* Au/GaAs junction, Au(001) on GaAs(001), with Be_Ga at the interface, 2D concentration of 1.56×10¹⁴ atoms per cm²: hybrid DFT (HSE06) (remark: a nearly equal site gives another shift; the reference site may not be converged; an idealized interface; the same calculation in r2SCAN failed its lab check on Si and Ge) impurity segregation energy (interface minus bulk GaAs) -0.54 eV
* SiGe(110) contacted by CuSe2: DFT (r2SCAN) specific interface energy γi 0.20 J/m2
* SnSe2 monolayer contacted by Au(111): r²SCAN+rVV10 unrelaxed work of separation W_sep 0.725 J/m2, interfacial separation d_int 2.552 Å, WF of the contact 5.275 eV, ΔE_vac on adding the sheet -0.218 eV
* interface of MgSe1−xTex (x = 0.1875) with AlP1−xSbx (x = 0.875) on a (110) GaSb substrate: HSE06 with spin–orbit coupling valence band offset (MgSe0.8125Te0.1875 relative to AlP0.125Sb0.875) -1.709 eV, calculated band gap Eg of MgSe0.8125Te0.1875 2.832 eV, calculated band gap Eg of AlP0.125Sb0.875 1.445 eV